Calculated properties

AlN (aluminum nitride), (Ti(Al) + O(N)) complex, charge 0, spin 1, about Cs symmetry, nucleus: Al with 4 N at 1.84 to 1.90 Å, 3.16 Å from the atom with the most spin, mean of 2 alike / r²SCAN on HSE06 geometries / quadrupole coupling eQVzz/h of ²⁷Al -3.43 MHz / net spin on the atom (in its Voronoi cell) 0.008 electrons